Crystal  Symmetry  System  Theory  Remark  E_f [eV]
AlInScN3  C2/c  neutral Al_In defect, 36-atom supercell, elemental reference states  LDA  doubtful: it includes the strain energy of another functional's geometry  -2.74